Computed values

PbEu2I6 [R-3m, no. 166] by r2SCAN+rVV10 (remark: the magnetic order is undecided) -> net spin moment 1.56 μB per atom
KLi2Sb [Fm-3m, no. 225] by DFT-r2SCAN -> formation energy from the elements -0.63 eV per atom